Calculations on beta-SrSi₂ with LAK yield a DOS within ~0.2 eV of EF of 0.269 states/eV per atom. With DFT-LDA, we obtain for TiNbN2 (P-6m2) (+1% uniaxial strain along [0001]) a DOS within ~0.2 eV of EF of 0.445 states/eV per atom and an average electron speed at the Fermi level of 3.718 10⁵ m/s.